PBEsol ΔSCF on r2SCAN+rVV10 geometries gives a surface Mo atom (bonded to O, H and 10 Mo; 1.2 Å below the adsorbate-free surface's top heavy atom; one of 5 alike) beside reacted trisilylamine (split into H6NSi3 (on Mo and O) and 3 × H (on Mo)) on O-covered Mo(110) (0.50 ML, threefold sites, 2×1) (θ = 0.89 nm⁻²) (remark: its lab check passed, but had no case like this; other products may be lower) an EB(Mo 3d5/2) (EF = 0, calibrated to one experimental line) of 227.96 eV and a Mo 3d5/2 binding energy shift relative to the substrate peak of 0.07 eV.

r2SCAN ΔSCF on r2SCAN+rVV10 geometries predicts that a Mo atom (bonded to 6 C) of intact adsorbed Mo(CO)6 on bare (-111) surface of monoclinic HfO2 (θ = 0.76 nm⁻²) (remark: its lab check passed, but had no case like this; its calibration, in a metal, may not carry over; less sure for a transition metal in a compound) has a Mo 3d5/2 binding energy (referenced to the vacuum level of the adsorbate-free surface, calibrated to one measured line) of 233.15 eV.

r2SCAN ΔSCF on r2SCAN+rVV10 geometries predicts that a Mo atom (in C6H6Mo; bonded to 6 C, and to O and 3 Ru of the surface) of reacted Mo(C6H6)2 (split into C6H6Mo (on O and Ru) and C6H6 (with no bond to the surface)) on Ru(0001), with a quarter layer of O in hcp hollows (2×2) (coverage 0.99 per nm²) (remark: its lab check passed, but had no case like this; its calibration, in a metal, may not carry over; other products may be lower; less sure for a transition metal in a compound) has an EB(Mo 3d5/2) (EF = 0, calibrated to one experimental line) of 228.01 eV.

PBEsol ΔSCF on r2SCAN+rVV10 geometries gives a Mo atom (in Cl3Mo; bonded to 3 Cl, and to 7 Al of the surface) of the adsorbed product of the step MoCl4* → MoCl3* + Cl* (earlier: MoCl5 dissociates at its bond to Cl) on clean (111) surface of aluminum (θ = 0.91 nm⁻²) (remark: its lab check passed, but had no case like this; its calibration, in a metal, may not carry over; the product may have lower forms; less sure for a transition metal in a compound) an EB(Mo 3d5/2) (EF = 0, calibrated to one experimental line) of 227.33 eV.

PBEsol ΔSCF on r2SCAN+rVV10 geometries predicts that a Mo atom (bonded to H and 5 Cl, and to Ti of the surface) of intact adsorbed MoCl5 on TiN(111), with a full layer of O in the places of the next N, and H on one O in three (coverage 1.08 per nm²) (remark: its lab check passed, but had no case like this; an idealized termination; may be in another magnetic state; its calibration, in a metal, may not carry over; a bond of the surface opens; less sure for a transition metal in a compound) has an EB(Mo 3d5/2) (EF = 0, calibrated to one experimental line) of 228.16 eV.

HSE06 ΔSCF on r2SCAN+rVV10 geometries gives a Mo atom (in C3H7Cl3MoO; bonded to O and 3 Cl, and to 2 O of the surface) of the adsorbed product of the step O-MoCl4* + iPrOH → O-MoCl3(OiPr)* + HCl (earlier: MoCl5 binds at O-H and loses Cl as HCl) on α-cristobalite SiO2(101) with 4.9 single silanols per nm² (coverage 0.61 per nm²) (remark: its lab check passed, but had no case like this; its calibration, in a metal, may not carry over; the product may have lower forms; about the mean of a spin-split line; functionals disagree widely; less sure for a transition metal in a compound) a Mo 3d5/2 binding energy (referenced to the vacuum level of the adsorbate-free surface, calibrated to one measured line) of 238.87 eV.

r2SCAN ΔSCF on r2SCAN+rVV10 geometries gives a Mo atom (bonded to 6 F) of intact adsorbed MoF6 on clean (0001) surface of cobalt (θ = 1.19 nm⁻²) (remark: its lab check passed, but had no case like this; its calibration, in a metal, may not carry over; at best metastable, as a reacted form is lower; about the mean of a spin-split line; less sure for a transition metal in a compound) an EB(Mo 3d5/2) (EF = 0, calibrated to one experimental line) of 229.88 eV.

r2SCAN ΔSCF on r2SCAN+rVV10 geometries predicts that a Mo atom (in F6Mo; bonded to 6 F, and to O of the surface) of reacted MoF6 (turned into F6MoO (with O from the slab, on In and Zn)) on amorphous InGaZnO4 with 6.9 OH per nm² (coverage 0.86 per nm²) (remark: its lab check passed, but had no case like this; one small patch, and a learned potential made the glass; the surface is metastable, as it has a lower form; its calibration, in a metal, may not carry over; other products may be lower; less sure, as electrons probably drifted into a level that the hole pulls down; functionals disagree widely; less sure for a transition metal in a compound) has a Mo 3d5/2 binding energy (referenced to the vacuum level of the adsorbate-free surface, calibrated to one measured line) of 238.89 eV.